DFT results

| crystal | space group | system | theory | remark | result |
|---|---|---|---|---|---|
| clean TiN(100) | - | surface Ti atom (bonded to 5 N, and to N of the adsorbate; 0.1 Å above the adsorbate-free surface's top heavy atom) beside intact adsorbed pyridine, θ = 0.86 nm⁻² | RPBE ΔSCF on r²SCAN+rVV10 geometries | its lab check passed, but had no case like this | XPS chemical shift of Ti 2p3/2 from the substrate component 0.32 eV |
| Hf0.5Zr0.5O2 in the polar orthorhombic Pca2_1 structure with Y replacing 3.12% and Sc replacing 3.12% of the cations, charge-balanced by vacancies on 1.56% of the O sites | - | fully relaxed, single Hf15Zr15YScO63 SQS | DFT (LDA) | not checked against measurements | lattice parameter a 5.197 Å; b-axis length 5.007 Å; unit-cell edge c 5.035 Å |
| loss of one H atom from adsorbed CH3CHCH2 to the Co(0001) surface, leaving CH3CHCH* and H* | - | - | RPBE//rev-vdW-DF2 | not checked against measurements | Δ_rE for separately adsorbed species 0.04 eV |
| SiBrCl3 on the Si-terminated (110) surface of Mo3Si | - | - | rev-vdW-DF2 | this method missed its lab check; an adsorbed state has a lower form, perhaps behind a barrier | adsorption energy E_ads (negative = bound) -0.51 eV; formation energy with HCl(g), SiH4(g), HBr(g) and H2(g) as reference species -3.62 eV |
| monolayer PtS2 supported by a polar CuInP2S6 monolayer | - | √3×√3 supercell stacked on 1×1 with a 30° rotation, lattice mismatch taken up by the polar layer, whose dipole points away from the PtS2 on its side without Cu | HSE06 on r²SCAN+rVV10 geometries | not checked against measurements | valence band maximum relative to the vacuum above (at 0.67 of the way from Γ to M in the supercell's folded zone) -6.943 eV; contribution of layer 1 from the bottom to the valence band maximum 16 %; contribution of layer 2 from the bottom to the valence band maximum 84 %; conduction band minimum at the supercell Γ point relative to the vacuum level above -4.361 eV; layer 1 character of the conduction-band minimum (bottom layer = 1) 99 %; layer 2 character of the conduction-band minimum (bottom layer = 1) 1 % |
| aqueous conversion of [Zr(H2PO4)(OH)(H2O)6]²⁺ (dodecahedral, singlet, ligand bound by 1 phosphoryl O, protonated at phosphoryl O ×2) to [Zr(H2PO4)(OH)(H2O)5]²⁺ (pentagonal bipyramidal, singlet, ligand bound by 1 phosphoryl O, protonated at phosphoryl O ×2) | - | balanced by liquid water; ligand, in any protonation state: phosphate | PBE0-D3(BJ)/SMD//B3LYP-D4 with no outer waters | not checked against measurements | standard Gibbs free energy change at 25 °C -3.7 kJ/mol |
| the transition state of the gas-phase ligand exchange TiBr4 + BCl3 → TiBr3Cl + BBrCl2 | - | singlet path, step 1 of 2 | ωB97X-D3(BJ) | - | abs(ν_imag) 114 cm^-1; Hirshfeld charge of the first reactant fragment 0.04 e |
| amorphous oxide with a metal composition of In:Ga:Zn = 1:2:1 | - | O atom (bonded to 1 In, 1 Ga and 2 Zn; 2.81 Å from the defect) at an O vacancy holding one H (charge +1; as H on metal; the missing O was bonded to 1 In, 1 Ga and 1 Zn; nearest metals Ga at 1.7 Å, Zn at 1.9 Å, In at 2.9 Å, Zn at 3.5 Å and Ga at 3.5 Å) | LAK on r²SCAN geometries | such values missed their lab check; a learned potential made the glass; includes a lasting rearrangement of the glass | NQCC C_Q for ¹⁷O 2.52 MHz |
| OH-terminated amorphous TiO2 (4.1 OH nm⁻²) | - | reaction O-H* + Ru(C6H6)(chd) → O-Ru(chd)(C6H6·H)* (Ru(C6H6)(chd) = (benzene)(1,3-cyclohexadiene)ruthenium), 1.46 nm² surface unit cell | rev-vdW-DF2//r²SCAN+rVV10 | r2SCAN+rVV10 missed its lab check on barriers; a lower path may exist; one patch of a glass that a learned potential made | E_TS − E_IS, with the adsorbed state as initial state (IS) 1.29 eV; ΔE_TS (vs. separated reactants) 0.32 eV |
| B11 TiAu | P4/nmm | r2SCAN structure | hybrid DFT (HSE06) | - | areal ballistic conductance for transport normal to the (001) plane 0.341 ×10¹⁵ S/m²; areal ballistic conductance for transport normal to the (100) plane 0.642 ×10¹⁵ S/m²; areal ballistic conductance for transport normal to the (110) plane 0.600 ×10¹⁵ S/m²; areal ballistic conductance for transport normal to the (101) plane 0.585 ×10¹⁵ S/m²; areal ballistic conductance for transport normal to the (111) plane 0.569 ×10¹⁵ S/m² |
| an extra F atom in amorphous Ru50Ta50 | - | in one cell, at the highest saddle of the easiest endless path, with nearby atoms Ta 2.08, Ta 2.08, Ta 2.17, Ta 2.57, Ta 2.63 Å away, without zero-point energy | RPBE on rescaled r²SCAN geometries | not checked against measurements; for H in metallic glasses such barriers are mostly above the measured ones; a learned potential made the glass | E_a for permeation from F2(g) per atom 0.15 eV; activation energy of the diffusion coefficient 1.47 eV |
| amorphous-phase Si4O5N2 | - | reaction Si-N + NH3 → Si-NH2 + H-N of one molecule with one Si-N bond, bond selected as typical, Si–N distance 1.71 Å, first shell of 4 N for the attacked Si and 3 Si for the leaving N, Si–N–Si angles involving the bond 113°, 129° | r²SCAN+rVV10 | a learned potential made the glass; other bonds change too; the attacked bond doesn't fully break | ZPE-corrected minus uncorrected reaction energy (both measured from the free gas and the empty glass) 0.19 eV |
| the gas-phase reaction SnPhCl3 → SnCl3 + Ph | - | - | PBE0-D3(BJ) | - | interatomic distance from tin to the carbon atom of the leaving ligand in the reactant 2.105 Å; total Wiberg-Mayer bond order to the leaving ligand 0.83; relaxed stretching force constant of the bond being broken 240 N/m; net charge on the dissociating ligand in the undissociated reactant from Bader analysis -0.25 e; electronic bond dissociation energy without fragment relaxation 322 kJ/mol |
| bare Si(100) slab with p(2×2) dimer buckling | - | C atom (bonded to H, O and 2 C) of intact adsorbed AlMe2(OiPr), θ = 0.85 nm⁻² | r²SCAN+rVV10 | at best metastable, as a reacted form is lower | bonded C–H distance 1.10 Å; bonded C–O distance 1.48 Å; d(C–C) 1.51 Å; height z (z = 0 at the top heavy atom of the adsorbate-free surface) 2.2 Å |
| bare Ru(0001) surface relative to amorphous SiO2 with 4.1 OH nm⁻² | - | initial uptake of tricarbonyl(trimethylenemethane)ruthenium after the inhibitor benzenethiol (100 Pa; a layer with a one-molecule gap in each cell wherever it stays), precursor pressure of 10 Pa | transition-state theory on optB88-vdW//r²SCAN+rVV10 (no better than guessing on published processes) | r2SCAN+rVV10 missed its lab check on sticking probabilities; first steps on ideal surfaces, not a film's selectivity; one patch of a glass that a learned potential made; the reference surface relaxed to a lower form; the slab has a lower form; this approach missed its lab check on selectivity; uptake on Ru(0001) may be too high | log10 of the ratio of the uptake rate on Ru(0001) to that on SiO2 at 150 °C 4.6 |
| electron-induced heterolytic cleavage ReOCl → ReO⁺ + Cl⁻ in the gas phase | - | - | ωB97M-V//ωB97X-D3(BJ) | not checked against measurements; a ground state's spin is unsure | thermodynamic energy threshold E_thr at 0 K 9.77 eV |
| the gas-phase reaction V(OMe)4 + H2O → V(OH)(OMe)3 + MeOH | - | - | transition-state theory on PBE0-D3(BJ) | not checked against measurements; the barrier from the reactants' complex may be much higher | lg(k′/s⁻¹) at 200 °C and 100 Pa coreactant partial pressure, pseudo-first-order -0.2; lg(k′/s⁻¹) at 300 °C and 100 Pa coreactant partial pressure, pseudo-first-order 0.2; lg(k′/s⁻¹) at 400 °C and 100 Pa coreactant partial pressure, pseudo-first-order 0.6 |
| (0001) slab in vacuum with 10 cation layers cleaved from bulk wurtzite AlN (space group P6_3mc) | - | 2×2 supercell, 3 F⁻ adsorbed on the positive surface and as many H⁺ on the negative surface per 33 Å² cell | r²SCAN+rVV10 | not checked against measurements | distance between cation planes 7 and 8, counting from the positively polarised side 2.494 Å; distance between cation planes 8 and 9, counting from the positively polarised side 2.494 Å; distance between cation planes 9 and 10, counting from the positively polarised side 2.498 Å |
| gaseous SbCl3(PH3) | - | - | PBE0-D3(BJ) | - | shortest Sb-Cl distance, centre to ligand 2.346 Å; upper end of the range of central Sb to ligand Cl distances 2.357 Å; Sb-L bond length (L bound through P) 3.310 Å; IAO atomic charge at the Sb center 1.06 e; Bader charge of the central Sb atom 1.60 e |
| a-HfO2/a-InGaZn4O7 stack | - | Hf atom (bonded to 6 O at 2.00 to 2.17 Å; 5.7 Å into the amorphous HfO2 from the interface) in a stack | PBEsol ΔSCF on HSE06 geometries | atoms' shifts narrowly missed their lab check; one small model of the interface; the frozen core made Hf's shifts 21% too large in test molecules | ΔE_B(Hf 4f) referenced to the average line position inside the a-HfO2 layer 0.00 eV; initial-state Hf 4f core-level shift with respect to the average line position inside the a-HfO2 -0.02 eV; electronic relaxation contribution to the Hf 4f BE shift from the average over interior hafnium atoms of the amorphous HfO2 0.02 eV |
| β-silicon nitride | - | Fe incorporated on the Si sublattice (Fe_Si), charge -1, spin 5/2, about Cs symmetry, nucleus: N with 2 Si at 1.68 Å and 1 Fe at 1.89 Å, 1.89 Å from the atom with the most spin, mean of 2 alike | r²SCAN on HSE06 geometries | in a test radical the isotropic part was over 25% off the all-electron value | ¹⁴N isotropic hyperfine coupling constant 4.76 MHz; axial part b of the ¹⁴N hyperfine interaction (A∥ = a_iso + 2b) -0.84 MHz |
| hydroxylated (-111) surface of monoclinic HfO2 with 2.3 terminal and 2.3 bridging OH groups per nm² | - | C atom (in C4H10Al; bonded to 2 H, C and Al; C-C 1.54 Å, C-Al 1.97 Å) of the adsorbed product of the step O-H* + AlEt3 → O-AlEt2* + C2H6, θ = 0.76 nm⁻² | r²SCAN on r²SCAN+rVV10 geometries | the product may have lower forms | atoms-in-molecules (AIM) charge on C in the ground state -0.61 e; Bader charge on core-ionised C, counting the hole's positive charge -1.31 e; core-hole-induced increase in the adsorbate's Bader electron count (overestimates CT) 0.10 |
| wurtzite zinc(II) oxide | - | vacancy–H defect pair (Vac_O–H_i), overall spin moment 0 μB when the defect charge is +3, 1 μB when it is +2, metastable arrangement when it is +3 | DD-r²SCAN | one charge is never the lowest (negative U); the pair isn't bound at some charges; one vibration describes it poorly; from an extrapolated curve; such values missed their lab check | HR factor, q = +2, starting at the q = +3 geometry 59 |
| reaction Mo(PhEt)2* → Mo(cyclo[C(CHCH3)CHCHCHCHCH])(PhEt)* + H* on Mo(110) precovered with 4.6 O per nm² | - | 1.75 nm² cell, PhEt: ethylbenzene | RPBE//rev-vdW-DF2 | any barrier to entering the layer is left out | apparent activation energy relative to the gas-phase reactant 1.03 eV |
| substitutional Mo at a site 2.4 Å below the Al(111) surface | - | - | rev-vdW-DF2 | this method missed its lab check on pure metals | substitution energy of Mo for Al relative to bulk Mo and bulk Al -0.46 eV; impurity segregation energy, E(this site) − E(same site type 4.7 Å deep) 0.40 eV |
| amorphous phase of InGaZnO4 (270 K/ps quench) | - | O atom (neighbours Ga at 1.82 Å (which has 4 O), In at 2.03 Å (4 O), Zn at 2.18 Å (3 O); 1.95 Å from the defect) at an O vacancy holding one H (charge 0; as H on metal; the missing O was bonded to 1 In, 1 Ga and 1 Zn; nearest metals Zn at 1.4 Å, Ga at 2.0 Å, In at 3.0 Å, In at 3.2 Å and Ga at 3.3 Å) | LAK on r²SCAN geometries | not checked against measurements; a learned potential made the glass; it may ionize in a larger cell; this form is never the stable one in HSE06 | one-third of the trace of the ¹⁷O hyperfine tensor -55.0 MHz; ¹⁷O hyperfine tensor eigenvalue closest to zero -37.3 MHz; intermediate-magnitude principal component of the oxygen-17 hyperfine interaction -37.9 MHz; ¹⁷O HFC tensor principal value of greatest magnitude -89.9 MHz |
| H interstitial in amorphous In-Ga-Zn-O (In:Ga:Zn = 10:1:1) | - | structure 1, 177 atoms per cell | HSE06 (relaxed in HSE06) | a learned potential made the glass; the activation energy is too high, to judge by measurements | long-range migration barrier from the lowest-energy site, charge state +1 1.72 eV |
| gas-phase dissociative ionization e⁻ + iPrOH → OiPr⁺ (rearranged) + H + 2 e⁻ | - | parent molecule: isopropanol | B2GP-PLYP-D3(BJ)//ωB97X-D3(BJ) | this method's mean absolute error is over its lab check's limit | thermodynamic energy threshold E_thr at 0 K 9.99 eV |
| t-Hf0.5Zr0.5O2 (P42/nmc) | - | +1% biaxial strain relative to the polar phase's (111) plane, lowest-energy orientation for this phase, one Hf16Zr16O64 SQS cell | DFT-PBEsol | the same calculation in r2SCAN+rVV10 missed its lab check | energy relative to the polar orthorhombic Pca2_1 film 48.5 meV per formula unit |
| pair of neutral B and Al atoms in vacuum | - | lowest state found, referenced to the free atoms | scalar-relativistic ωB97M-V | not checked against measurements | interaction energy at a separation of 0.07 Å 8519.5 eV; interaction energy at a separation of 0.1 Å 5078.7 eV; interaction energy at a separation of 0.125 Å 3568.8 eV; interaction energy at a separation of 0.15 Å 2630.4 eV; interaction energy at a separation of 0.2 Å 1591.6 eV; interaction energy at a separation of 0.25 Å 1068.1 eV |
| CCHC(CC)CHCHCC adsorbed on Ru(0001) precovered with 7.9 O per nm² | - | 1.02 nm² cell | rev-vdW-DF2 | - | Bader net charge Q_ads -1.26 e; change in surface work function after adsorption -1.10 eV; highest harmonic wavenumber of the adsorbate 3066 cm^-1 |
| gas-phase reaction Fe(tfac)3 → Fe(tfac)2 + tfac | - | tfac: trifluoroacetylacetonato | a collision-limit estimate on r²SCAN-D4//PBE0-D3(BJ) | not checked against measurements; a ground state's spin is unsure | log10 of an upper bound on the high-pressure rate constant in s⁻¹ at 200 °C -6.0; log10 of an upper bound on the high-pressure rate constant in s⁻¹ at 300 °C -1.3; log10 of an upper bound on the high-pressure rate constant in s⁻¹ at 400 °C 2.0 |